{"compound": "Hg5CdS4Se2", "space_group": "P1, No. 1", "method": "rVV10", "V/N [Å^3/atom]": 25.6}